First-principles data

CaMnOS (space group Cmc21), (100) surface, 7.5 Å film by r²SCAN+rVV10 (remark: not the ground state; doubtful: the cells may differ in a second way, such as a distortion that only some of them made, so their differences needn't come from the stated change) → calculated band gap 1.6 eV
TiCoAl (space group Cmcm), (001) surface, 4.0 Å film by optB86b-vdW → calculated band gap 0.0 eV